Simulation summary

Crystal  Case  Functional  Remark  Result
Si0.5Ge0.5(100)-(2×1), with one H on each dimer atom  reaction Si-H* + SiHCl3 → Si-Cl* + SiH2Cl2, 1.22 nm² cell, gas at 10 Pa  transition-state theory on ωB97M-V//r2SCAN+rVV10  r2SCAN+rVV10 missed its lab check on sticking probabilities; one random arrangement of the alloy; with estimated vibrations  log10(k/s⁻¹) from the adsorbed state at 250 °C -4.3
amorphous InGaZnO4  O atom (bonded to 2 In, 1 Ga and 1 Zn at 1.89 to 2.19 Å), defect-free, quenched sample 1  DFT-r2SCAN  such values missed their lab check; a learned potential made the glass  ¹⁷O QCC (C_Q) 2.57 MHz; asymmetry η_Q of the quadrupole coupling tensor 0.56
loss of Br⁻ from GaBrI on gas-phase electron attachment to leave neutral GaI  -  B2GP-PLYP-D3(BJ)//ωB97X-D3(BJ)  not checked against measurements  E_th (thermochemical, 0 K) -1.56 eV
aqueous conversion of [Fe(C3H4N2)(OH)(H2O)4]²⁺ (octahedral, sextet, ligand bound by 1 ring N, protonated at ring N) to [Fe(C3H4N2)(OH)(H2O)3]²⁺ (trigonal bipyramidal, sextet, ligand bound by 1 ring N, protonated at ring N)  balanced by liquid water; ligand, in any protonation state: imidazole  ωB97M-V/SMD//B3LYP-D4 with no outer waters  not checked against measurements  standard Gibbs energy change at 25 °C 26.8 kJ/mol
loss of one H atom from adsorbed CH₃CH to the surface, forming CH₂CH* and H*, on Si-terminated CoSi₂(111)  -  harmonic transition-state theory on optB88-vdW//rev-vdW-DF2  the same calculation in rev-vdW-DF2 missed its lab check on barriers  log10(k_1/s⁻¹), forward step, T = 200 °C 1.4; log10(k_1/s⁻¹), forward step, T = 300 °C 3.4; log10(k_1/s⁻¹), forward step, T = 400 °C 4.8; log10 of the backward rate constant in site⁻¹ s⁻¹ at 300 °C and unit coverages 3.9
gas-phase reaction SiHMe(OEt)2 + HF → SiHMeF(OEt) + EtOH  -  r2SCAN-D4//PBE0-D3(BJ)  not checked against measurements; the barrier from the reactants' complex may be much higher  enthalpy of activation at 298 K (one step, relative to separated reactants) 35.9 kJ/mol
wurtzite AlN co-doped with Ca (8.33% of cation sites) and Si (8.33% of cation sites)  (0001) film, +3% epitaxial strain, one Al₄₀Ca₄Si₄N₄₈ SQS supercell, single-domain state  DFT (LDA)  the same calculation in r2SCAN+rVV10 missed its lab check  piezoelectric charge constant d33,f of a clamped film, perpendicular to the film plane 9.43 pm/V
substitutional defect Bi_Cl in an unsupported BiOCl sheet one monolayer thick  -  r2SCAN+rVV10  not checked against measurements  formation energy when neutral (from solid Bi and Cl2 gas) 4.33 eV
α-Al₂O₃ (0001) (hydroxylated, bridging OH: 15.3 nm⁻²)  surface Al atom (bonded to 5 O, and to S of the adsorbate; 0.8 Å below the adsorbate-free surface's top heavy atom) beside the adsorbed product of the step OH* + EtSH → SEt* + H2O, surface concentration Γ = 0.73 nm⁻²  HSE06 ΔSCF on r2SCAN+rVV10 geometries  its lab check passed, but had no case like this; its calibration, in a metal, may not carry over; the product may have lower forms  Al 2p3/2 core-level binding energy (CLBE, from the surface's pre-adsorption vacuum level, aligned to one measured peak) 77.64 eV
gas-phase dissociative ionization e⁻ + SnEt2Cl → SnEt2 + Cl⁺ + 2 e⁻  -  r2SCAN-D4//ωB97X-D3(BJ)  not checked against measurements  E_th (thermochemical, 0 K) 16.31 eV
amorphous Si₃N₄, surface groups: 4.3 NH₂/nm² + 4.3 NH/nm²  tricarbonyl(cycloheptatriene)molybdenum adsorbed on a full inhibitor layer of acetylacetone (enol) (bound by Hacac + NH2* → C5H7O2* + NH3; 3.4 per nm²), 1.16 nm² supercell  transition-state theory on rev-vdW-DF2//r2SCAN+rVV10  not checked against measurements; one patch of a glass that a learned potential made; the slab has a lower form; with estimated vibrations  lg(k_des/s⁻¹), molecular desorption, T = 150 °C 12.4
amorphous phase of In-Ga-Zn-O with 1:1:4 cation stoichiometry  Ga atom (neighbours O at 1.82, 1.86 and 1.90 Å; nearest metal In at 3.02 Å; 1.74 Å from the defect) with the most spin in its sphere at an O vacancy (charge +1; the missing O was bonded to 1 In, 1 Ga and 1 Zn; nearest metals Ga at 1.7 Å, In at 2.1 Å, Zn at 2.4 Å, In at 3.5 Å and In at 3.5 Å)  LAK on r2SCAN geometries  not checked against measurements; a learned potential made the glass; it may ionize in a larger cell; the isotropic part lacks core polarization; this form is never the stable one in HSE06  isotropic component of the ⁶⁹Ga hyperfine coupling tensor 1767 MHz; ⁶⁹Ga principal hyperfine coupling (smallest in magnitude) 1705 MHz; intermediate-magnitude principal value of the ⁶⁹Ga hyperfine tensor 1711 MHz; principal ⁶⁹Ga hyperfine coupling constant of largest magnitude 1885 MHz